Computed values

Compound & Symmetry & Case & Method & Remark & Result \\
\hline
intermetallic Ca$_{2}$Rh & I4/mcm & - & PBEsol & - & elastic constant C33 85.96 GPa; elastic constant C44 15.65 GPa; Poisson's ratio (Hill average) 0.298; longitudinal speed of sound in a polycrystal 4.373 km/s; transverse speed of sound in a polycrystal 2.345 km/s; elastic Debye temperature 267.7 K \\
zirconium tin nitride (Zr$_{3}$SnN) & Cmcm & Ti atom occupying a Sn lattice site ($\mathrm{Ti_{Sn}}$), 1 out of 6 & r²SCAN & - & lattice constant a 3.385 Å; lattice constant b 11.96 Å; lattice constant c 9.063 Å; mean distance from the doped site to its 8 nearest neighbours 2.963 Å; change in volume per atom -0.206 % \\
BaInTeO$_{6}$ & P312 & (11$\bar{2}$0) surface, film 5.5 angstroms in thickness & PBEsol & - & surface energy 0.9 J/m2 \\
Ga$_{5}$Al$_{2}$N$_{5}$P$_{2}$ & P1 & neutral Ga-on-Al antisite ($\mathrm{Ga_{Al}}$) (3-fold site), 28-atom simulation cell, with respect to the elemental phases & PET-OMat-S (machine-learned potential) & - & formation energy 1.4 eV \\
intermetallic TiAu$_{2}$Zn$_{2}$ & Cmcm & (110) surface, film 8.2 angstroms in thickness & PBEsol & - & density of states within about 0.2 eV of the Fermi level 0.713 states/eV per atom \\
intermetallic MgTiIrAl & F$\bar{4}$3m & - & HSE06 & - & computed band gap 1.7 eV \\
molybdenum ruthenium germanide (MoRuGe) & P$\bar{6}$m2 & (11$\bar{2}$0) surface, film 6.3 angstroms in thickness & PBEsol & - & work function 4.7 eV \\
BaPd2Sb2 & P4/nmm & - & PBEsol & - & volume 24 Å³/atom \\
hafnium niobium aluminum carbide (Hf$_{5}$NbAl$_{2}$C$_{4}$) & P3m1 & neutral C interstitial ($\mathrm{C_{i}}$), 36-atom simulation cell, with respect to the elemental phases & rSCAN & doubtful: it includes the strain energy of another functional's geometry & formation energy 0.5 eV \\
VSn$_{3}$SSe$_{7}$ & Cm & isolated sheet, layer count 1 & BEEF-vdW & doubtful: it includes the strain energy of another functional's geometry & formation energy -0.3 eV/atom \\
YScAsTe & R3m & - & HSEsol & - & density of states within about 0.2 eV of the Fermi level 0.449 states/eV per atom; mean Fermi velocity 4.293 10⁵ m/s \\
ruthenium oxide (RuO$_{2}$) & C2/m & (001) surface, film 10.8 angstroms in thickness & TM & doubtful: it includes the strain energy of another functional's geometry & surface energy 1.2 J/m2 \\
UCuPO & P4/nmm & (100) surface, film 3.7 angstroms in thickness & HSE06 & doubtful & electron affinity 3.5 eV \\
intermetallic Mn$_{2}$Fe$_{2}$Co & Fmmm & (010) surface, film 5.9 angstroms in thickness & r²SCAN & doubtful & work function 4.3 eV \\
intermetallic Fe$_{3}$Ni & I4/mmm & Co atom occupying a Ni lattice site ($\mathrm{Co_{Ni}}$), 1 out of 9 & r²SCAN & doubtful: two programs disagree under PBEsol & density of states within about 0.4 eV of the Fermi level 0.623 states/eV per atom; spin polarisation near the Fermi level -57.31 % \\
intermetallic Cr$_{2}$Fe$_{5}$ & I4/mmm & - & PBEsol & - & volume 11 Å³/atom \\
iron cobalt nickel selenide (FeCo$_{2}$NiSe$_{6}$) & R3 & - & PBEsol & - & lattice constant a 5.986 Å; lattice constant c 15.54 Å \\
intermetallic V$_{4}$W$_{3}$Mn & P4/mmm & (110) surface, film 10.6 angstroms in thickness & r2SCAN+rVV10 & - & work function 4.9 eV \\
intermetallic Cu$_{6}$Al & R$\bar{3}$m & (10$\bar{1}$1) surface, film 11.2 angstroms in thickness & r²SCAN & - & work function 4.4 eV \\
intermetallic Sr$_{3}$Bi$_{2}$ & R$\bar{3}$ & - & optB88-vdW & - & computed gap between filled and empty levels 0.000 eV \\
intermetallic Hf$_{2}$FeIr & P4/mmm & Zn atom occupying a Fe lattice site ($\mathrm{Zn_{Fe}}$), 1 out of 8 & r²SCAN & - & density of states within about 0.4 eV of the Fermi level 0.553 states/eV per atom; spin polarisation near the Fermi level 20.63 %; net spin moment of the cell 6.57 μB; largest spin moment on one atom 1.757 μB \\
intermetallic RuPt & P4/mmm & (110) surface, film 7.6 angstroms in thickness & PBEsol & - & work function 5.5 eV \\
ordered Hf$_{0.5}$Ti$_{0.5}$V$_{5}$ & C2/m & - & PET-OMAD-S (machine-learned potential) & - & shear modulus (Hill average) 26.46 GPa; Young's modulus (Hill average) 74.95 GPa; highest zone-centre vibration of the computed cell 269.6 cm⁻¹; Poisson's ratio (Hill average) 0.416; longitudinal speed of sound in a polycrystal 5.016 km/s; transverse speed of sound in a polycrystal 1.899 km/s \\
intermetallic FeNiGa$_{2}$ & P4/mmm & Si atom occupying a Ga lattice site ($\mathrm{Si_{Ga}}$), 1 out of 16 & HSE06 & doubtful: it includes the strain energy of another functional's geometry & substitution energy -0.1 eV \\